Computed values

Within r2SCAN+rVV10 with HSE06 band edges, the monoclinic Lu2WO6(100)/hexagonal GaN(11-20) interface is found to have a valence band offset E_v(film) − E_v(substrate) of -2.21 eV and a conduction band offset E_c(film) − E_c(substrate) of -0.671 eV. Within r2SCAN+rVV10 with HSE06 band edges, P63mc PbI2(0001) [4H polytype] on C2/c VS4(11-1) is found to have a valence band offset E_v(film) − E_v(substrate) of -1.15 eV and a conduction band offset E_c(film) − E_c(substrate) of -0.508 eV. the rhombohedral GeSb2Te4(0001)/rhombohedral Sb2Te3(0001) interface was studied in r2SCAN+rVV10 with HSE06 band edges, where its valence band offset E_v(film) − E_v(substrate) equals 0.128 eV and its conduction band offset E_c(film) − E_c(substrate) equals 0.143 eV. Within r2SCAN+rVV10, tetragonal AuI(001) with a cubic TiC(100) overlayer (remark: this method failed a lab check: work of separation) is found to have an ideal work of separation (W_sep) of 0.391 J m⁻². orthorhombic Ag3PSe4(110) with a hexagonal NbSe2(0001) overlayer was studied in r2SCAN+rVV10 (remark: this method failed a lab check: work of separation), where its ideal work of separation (W_sep) equals 0.286 J m⁻². Within r2SCAN+rVV10 with HSE06 band edges, the MoO3/BiOBr vdW heterojunction (remark: this method failed a lab check: barrier for holes) is found to have a valence band offset E_v(bottom layer) − E_v(top layer) of 1.74 eV. Within r²SCAN, an Au3Ru electrode on HfO2 (remark: a learned potential made the glass; this method failed a lab check: effective work function on HfO₂) is found to have an effective work function of 4.79 eV. GaAs0.9375P0.0625/In0.4375Al0.5625As0.0625P0.9375 on GaAs(001) was studied in HSE06 + SOC, where its conduction band offset E_c(second layer) − E_c(first layer) equals 0.0809 eV, its valence band offset E_v(first layer) − E_v(second layer) equals 0.712 eV, its calculated E_g(first layer) equals 1.35 eV and its calculated E_g(second layer) equals 2.15 eV. orthorhombic TlF(100) with an orthorhombic Nb5B6(010) overlayer was studied in r2SCAN+rVV10, where its shortest film–substrate distance equals 2.02 Å and its interfacial dipole shift equals 0.704 eV. Within r2SCAN+rVV10 with HSE06 band edges, R-3m Sr3P2O8(01-15) on I-42d CuInS2(103) is found to have a valence band offset E_v(film) − E_v(substrate) of -3.33 eV and a conduction band offset E_c(film) − E_c(substrate) of 3.02 eV. the cubic Cu3VSe4(110)/cubic GaAs(110) interface was studied in r2SCAN+rVV10 with HSE06 band edges, where its valence band offset E_v(film) − E_v(substrate) equals -0.120 eV and its conduction band offset E_c(film) − E_c(substrate) equals 0.271 eV. Within r²SCAN, a Ti3Mg electrode on ZrO2 (remark: a learned potential made the glass) is found to have a vacuum work function of the separated metal slab of 3.55 eV and an ideal work of separation with unrelaxed surfaces of 3.71 J m⁻². the CoSb2O3Br2 bilayer was studied in r2SCAN+rVV10, where its work of adhesion (W_ad) equals 0.254 J m⁻², its shear stiffness equals 10.5 GPa/nm and its vertical separation Δz from the lower layer's top atom to the upper layer's bottom atom equals 2.05 Å. Within a dielectric-dependent hybrid + SOC, a β-(InxGa1−x)2O3 (x = 0.125)/β-Ga2O3 heterostructure, strained to β-Al0.25Ga1.75O3 (−201) (remark: this method failed a lab check: barrier for holes) is found to have a valence band offset E_v(first layer) − E_v(second layer) of 0.168 eV. Fm-3m Ag(110) on P-4m2 HgCdTe2(100) [zincblende (110)], fit 2 was studied in r2SCAN+rVV10 (remark: this method failed a lab check: work of separation), where its ideal work of separation (W_sep) equals 1.05 J m⁻². Within r2SCAN+rVV10 with HSE06 band edges, the monoclinic Cu2GeS3(010)/tetragonal ZrO2(100) interface is found to have a valence band offset E_v(film) − E_v(substrate) of 3.91 eV and a conduction band offset E_c(film) − E_c(substrate) of -0.553 eV. Within r2SCAN+rVV10, trigonal Co2AlSi2(01-11) with a hexagonal YSi2(10-10) overlayer is found to have an ideal work of separation (W_sep) of 2.32 J m⁻², a shortest film–substrate distance of 2.19 Å and a contact potential difference Φ(film) − Φ(substrate) of -0.103 eV. Within r2SCAN+rVV10, R3m NiS(02-21) on Pnma GeS(100) is found to have a shortest film–substrate distance of 2.20 Å and an interfacial dipole shift of 0.930 eV. Within r2SCAN+rVV10, hexagonal LaBr3(10-10) with a cubic Cs(110) overlayer is found to have a shortest film–substrate distance of 3.44 Å and an interfacial dipole shift of -1.66 eV. a hexagonal Mg(0001) contact to orthorhombic RuAs2(001) was studied in r2SCAN+rVV10 with HSE06 band edges (remark: this method failed a lab check: a barrier's change between two metals on one substrate), where its E_c − E_F at the interface equals 0.641 eV and its E_F − E_v at the interface equals 0.357 eV. Within r2SCAN+rVV10, cubic SrN2O6(110) with a trigonal Si3N4(10-10) overlayer is found to have an ideal work of separation (W_sep) of 1.40 J m⁻², a shortest film–substrate distance of 1.71 Å and an interfacial dipole shift of -0.126 eV. Fddd Sc2Se3(001) on F-43m CdTe(110) was studied in r2SCAN+rVV10, where its ideal work of separation (W_sep) equals 0.340 J m⁻², its shortest film–substrate distance equals 2.75 Å and its interfacial dipole shift equals 0.106 eV. Fe(110) on Si-terminated La2SiO5(010) was studied in r2SCAN+rVV10, where its interface distance d_int equals 1.75 Å. Ia-3 Y2O3(110) on P-4m2 CdZnTe2(100) [zincblende (110)], fit 2 was studied in r2SCAN+rVV10 with HSE06 band edges, where its valence band offset E_v(film) − E_v(substrate) equals -2.21 eV and its conduction band offset E_c(film) − E_c(substrate) equals 1.94 eV. Within r²SCAN, the (100) surface plane of Co4FeMn3 (P4/mmm) is found to have a surface formation energy of 2.4 J m⁻². Within r2SCAN+rVV10, cubic ThTe(110) with an orthorhombic HfSi(110) overlayer is found to have an ideal work of separation (W_sep) of 2.11 J m⁻², a shortest film–substrate distance of 2.93 Å and a contact potential difference Φ(film) − Φ(substrate) of 1.20 eV. Within r2SCAN+rVV10, Pb(111) on BaWO4(001) (remark: this method failed a lab check: a work of adhesion's change between two substrates) is found to have a separation work of 0.340 J m⁻², a min(W_sep, 2γ_metal) of 0.338 J m⁻² and an angle of contact of 106 °. an amorphous SiO2–HfO2 dielectric stack incorporating a layer of Li–Zr–O with cation fractions of 50% Li and 50% Zr was studied in r²SCAN (remark: a learned potential made the glass), where its gate threshold voltage shift equals -0.485 V, its additional thickness equals 1.78 Å and its formation energy per cation from the crystalline oxide equals -0.191 eV. Within HSE06 + SOC, In0.5625Ga0.4375As/In0.625Al0.375As on In0.5Al0.5As(001) is found to have a conduction band offset E_c(second layer) − E_c(first layer) of 0.373 eV, a valence band offset E_v(first layer) − E_v(second layer) of 0.175 eV, a calculated E_g(first layer) of 0.605 eV and a calculated E_g(second layer) of 1.15 eV. Within r2SCAN+rVV10, cubic GaAs(100) with an orthorhombic Pb2OClF(010) overlayer is found to have a shortest film–substrate distance of 2.52 Å and an interfacial dipole shift of -0.362 eV. Within r²SCAN, the (11-22) surface plane of Ge3Mn5 (P63/mcm) is found to have a work function Φ of 4.3 eV. Within r²SCAN, CaCu2O2 (I41/amd) is found to have a mean atomic volume of 13 A^3/atom.